{"compound": "Pb6SSe5", "space_group": "C2/m", "system": "+0.5% biaxial strain in the (100) plane", "method": "HISS", "computed smallest direct gap [eV]": 0.918, "energy relative to the unstrained cell [meV/atom]": 0.369, "mean in-plane stress, positive in tension [GPa]": 0.411}
{"compound": "Al2 O4 Sr1", "space_group": "#62", "system": "under an applied pressure of 2.5 GPa", "method": "r2SCAN", "lattice constant a [Å]": 9.184, "lattice constant b [Å]": 2.896, "lattice constant c [Å]": 10.55, "density [g/cm³]": 4.866, "mean distance to the nearest neighbour [Å]": 1.992, "shortest distance from Sr to its first shell of neighbours [Å]": 2.420}
{"compound": "Sc1 Ta1 Y1", "space_group": "#107", "method": "PBEsol", "bulk modulus [GPa]": 69}
{"compound": "Y2AlN3", "space_group": "Immm", "method": "B3PW91", "computed band gap [eV]": 2.04}
{"compound": "Ag1 K2 O4 Sb1", "space_group": "#82", "system": "+2% equibiaxial strain in (001), other strain components zero", "method": "r2SCAN", "computed band gap [eV]": 1.30}
{"compound": "Ba2 O4 Ta1", "space_group": "#139", "system": "under an applied pressure of 2 GPa", "method": "r2SCAN", "remark": "without LO-TO splitting", "top optical phonon [cm-1]": 561}
{"compound": "Ca1 La1 Mg4", "space_group": "#71", "method": "HSE06", "energy of formation [eV/atom]": -0.06}
{"compound": "Ag1 O1 P2 Sc2", "space_group": "#12", "method": "MACE-MPA-0 (machine-learned potential)", "energy of formation [eV/atom]": -1.55}
{"compound": "Ag2 Y1 Zn2", "space_group": "#139", "system": "ε_biax = +2.4% in the (110) plane", "method": "r²SCAN-L", "density of states within about 0.2 eV of the Fermi level [states/eV per atom]": 0.539}
{"compound": "Ca4Zr3O10", "space_group": "I4/mmm", "method": "r²SCAN+rVV10", "hole mass (harmonic mean over directions) [m_e]": 1.407}
{"compound": "Li2 Na1 P2 Y1", "space_group": "#164", "method": "r2SCAN", "hole mass (harmonic mean over directions) [m_e]": 0.332}
{"compound": "Al1 Pt2 Sc3", "space_group": "#71", "method": "HSE06", "density of states within about 0.4 eV of the Fermi level [states/eV per atom]": 0.481}
{"compound": "Al1 Au1 Fe1 Ta1", "space_group": "#216", "method": "HSE06", "remark": "not the ground state", "volume [Å³/atom]": 15.7}
{"compound": "ordered In0.6Al0.4N", "space_group": "#119", "method": "PBEsol", "remark": "without LO-TO splitting", "top optical phonon [cm-1]": 684}
{"compound": "CsRbLa2O4", "space_group": "P-6m2", "system": "+3% biaxial strain in the (0001) plane", "method": "r2SCAN", "lowest optical phonon at the zone centre (negative if imaginary) [cm⁻¹]": 33.17, "mean electronic relative permittivity": 3.695, "long-wavelength refractive index (mean over directions)": 1.922, "birefringence (extraordinary less ordinary index)": -0.133}
{"compound": "Pd3 Se2", "space_group": "#155", "method": "PBEsol", "density of states within about 0.4 eV of the Fermi level [states/eV per atom]": 0.370, "highest zone-centre vibration of the computed cell [cm⁻¹]": 223.1}